## tetragonal BaCa2Mg [P4/mmm], (110) facet, 8.3 Å thick layer
r2SCAN+SOC results
surface energy: 0.43 J/m2

## trigonal Au4Ga3Sn3 [P3m1], neutral tin vacancy (site 3 of 3), 40-atom supercell, referenced to the pure elements
PET-MAD-S 1.6 (machine-learned potential) results
formation energy: 0.92 eV

## X1-lutetium monosilicate, lutetium-site sodium (site 2 of 2), substituted fraction x = 1/8
DFT (r2SCAN) results
net spin moment of the cell: 2 μB
largest spin moment on one atom: 0.466 μB

## tetragonal Sr2Cu [I4/mcm], (101) facet, 10.3 Å thick layer
hybrid DFT (HSE06) results
density of states within about 0.2 eV of the Fermi level: 0.712 states/eV per atom

## monoclinic K2PbSn2Se4 [C2/m]
DFT (r2SCAN) results
theoretical band gap: 0.91 eV

## orthorhombic LaFeSi2 [Cmcm], (100) facet, 8.2 Å thick layer
DFT-PBEsol results
work function: 3.61 eV

## orthorhombic Ba3MgGe2 [Ibam]
DFT (r2SCAN) results
formation energy: -0.57 eV/atom

## tetragonal SrAu2Ag2 [I4/mmm], silver-site indium, substituted fraction x = 1/10
hybrid DFT (HSE06) results
substitution energy: -0.46 eV

## rhombohedral Hf3TiTe8 [R-3m], two-dimensional structure, 2L
r2SCAN+D3(BJ) results
mean distance to the nearest neighbour: 2.835 Å
height between the outermost atoms: 10.49 Å
mean spacing of the layers: 6.947 Å

## monoclinic Y6AsS5 [C2/m]
PET-MAD-S 1.6 (machine-learned potential) results
shear modulus (Hill average): 42.18 GPa
Young's modulus (Hill average): 109.1 GPa
highest zone-centre vibration of the computed cell: 272.6 cm⁻¹
Poisson's ratio (Hill average): 0.294
longitudinal speed of sound in a polycrystal: 5.431 km/s
transverse speed of sound in a polycrystal: 2.935 km/s

## tetragonal Ca4Mg5Sc [P4/mmm], (110) facet, 10.7 Å thick layer
mBEEF results
remark: doubtful: it includes the strain energy of another functional's geometry
surface energy: 0.65 J/m2

## monoclinic NaO4I [C2/c], (001) facet, 5.9 Å thick layer
MACE-MPA-0 (machine-learned potential) results
surface energy: 0.15 J/m2